Simulation summary

We ran DFT (LDA) on rhombohedral Fe4CoAl2 in R-3m, No. 166 and found that its DOS near EF (about ±0.4 eV) is 0.938 states/eV per atom, its DOS spin polarization near EF is -3.27 % and its largest atomic spin magnetic moment is 2.158 μB.

We ran SOGGA on trigonal TiSi2 in P3212, No. 153 and found that its DOS near EF (about ±0.4 eV) is 0.415 states/eV per atom.

When cubic Mo3Ir in Pm-3n, No. 223 is calculated with BLYP, the DOS near EF (about ±0.4 eV) is 1.220 states/eV per atom.

We ran DFT-PBEsol on a Pb atom occupying a Sb lattice site (Pb_Sb) in cubic Hf6InSb in Pm-3, No. 200 (1 in 4) and found that its DOS near EF (about ±0.4 eV) is 1.055 states/eV per atom.

When a S atom occupying a Se lattice site (S_Se) (6-fold site) in monoclinic Y4Se3O2 in C2/m, No. 12 (1 in 9) is calculated with DFT-r2SCAN, the DOS near EF (about ±0.4 eV) is 0.306 states/eV per atom.

When Pd4Ag5 in I4/mmm is calculated with AM05 (remark: doubtful), the DOS near EF (about ±0.4 eV) is 0.612 states/eV per atom.

When a neutral H interstitial defect (H_i) in orthorhombic CdSn7O8 in Pmm2, No. 25 (32-atom cell) is calculated with rVV10, the DOS near EF (about ±0.4 eV) is 0.109 states/eV per atom.

We ran DFT (LDA) on cubic Nb12SeS3 in Fm-3, No. 202 and found that its DOS near EF (about ±0.4 eV) is 0.577 states/eV per atom.

When WP2 in Cmc21 is calculated with DFT (LDA), the DOS near EF (about ±0.4 eV) is 0.183 states/eV per atom.

We ran r²SCAN+rVV10 on a neutral Ni-site vacancy (V_Ni) (site 2 of 4) in orthorhombic La2Ni9Si in Cmmm, No. 65 (36-atom cell) and found that its DOS near EF (about ±0.4 eV) is 0.849 states/eV per atom.

We ran DFT-r2SCAN on MgZn2-type UNi2 and found that its DOS near EF (about ±0.4 eV) is 1.391 states/eV per atom, its DOS spin polarization near EF is 29.84 % and its largest atomic spin magnetic moment is 1.405 μB.

We ran r²SCAN+SOC on a Cu atom occupying a Hf lattice site (Cu_Hf) in delta-HfN (1 in 27) (remark: doubtful) and found that its DOS near EF (about ±0.4 eV) is 0.251 states/eV per atom.

We ran rev-vdW-DF2 on an Al atom occupying a Mo lattice site (Al_Mo) in rhombohedral MoB2 (1 in 8) and found that its DOS near EF (about ±0.4 eV) is 0.236 states/eV per atom.

We ran DFT-HSE06 on an Au atom occupying a Co lattice site (Au_Co) in CsCl-type CoSi (12.5% Au) and found that its DOS near EF (about ±0.4 eV) is 0.252 states/eV per atom, its DOS spin polarization near EF is 28.95 %, its net spin magnetisation per cell is 7.472 μB and its largest atomic spin magnetic moment is 1.221 μB.

We ran DFT-PBEsol on an Al atom occupying a Ni lattice site (Al_Ni) in L12 Ni3Fe (1 in 24) and found that its DOS near EF (about ±0.4 eV) is 0.919 states/eV per atom, its DOS spin polarization near EF is -60.89 % and its largest atomic spin magnetic moment is 2.873 μB.

When a neutral Mg-site vacancy (V_Mg) in tetragonal Mg2Sc3Hf in P4/mmm, No. 123 (24-atom cell) is calculated with rev-vdW-DF2, the DOS near EF (about ±0.4 eV) is 1.268 states/eV per atom.